[revTPSS] Na2ZrMoO6 (space group R3) (remark: doubtful): mean electron effective mass = 0.98 m_e
[PET-OMAD-S (machine-learned potential)] CdGeN2 (space group P3m1), (11-20) surface, 6.6 Å film: surface energy = 0.70 J/m2
[DFT (PBE)] 9R-ZnS (space group R3m), (11-20) surface, 3.7 Å film: electron affinity = 2.99 eV; vs observed: ZnS (cubic, F-43m): electron affinity = 3.9 eV (298 K)
[PBE0@PBE] diamond-cubic Ge, (001) surface, 5.7 Å film, hydrogen-capped: electron affinity = 2.37 eV
[DFT (PBEsol)] Zr₃Hg (space group Pm3̄n, no. 223), Zr_Hg⁰, 32-atom cell: mean outward shift of the defect site's first shell of neighbours = -0.002 Å, largest shift of a host atom = 0.035 Å
[rSCAN] ordered Sn₀.₇₅Ge₀.₂₅O₂ (space group P2/m, no. 10) (remark: doubtful: it includes the strain energy of another functional's geometry): formation energy = -1.91 eV/atom
[PET-OMat-S (machine-learned potential)] SrAl₂Si₂ (space group P3̄m1, no. 164), (112̄0) surface, 6.3 Å film: surface energy = 0.73 J/m2
[WC] L10 CoPt, (101) surface, 13.1 Å film: density of states within about 0.2 eV of the Fermi level = 1.209 states/eV per atom, spin polarisation near the Fermi level = -66.56 %, largest spin moment on one atom = 1.986 μB
[DFT (PBEsol)] Ge2Al2S5 (space group P-3m1) (remark: doubtful): density of states within about 0.2 eV of the Fermi level = 0.036 states/eV per atom
[DFT (r2SCAN)] Sr₅CaNb₂O₈ (space group I4/mmm, no. 139): volume = 14.8 Å³/atom
[PET-OMAD-S (machine-learned potential)] ordered Ge₀.₂Si₀.₈C (space group I4̄, no. 82), Ga_Ge, 1 in 4: substitution energy = 0.68 eV
[DFT-LDA] MgHgZn₃S₅ (space group Cm, no. 8), Mg_Zn⁰ (site 2 of 3), 30-atom cell, from the pure elements (remark: doubtful: it includes the strain energy of another functional's geometry): formation energy = -1.38 eV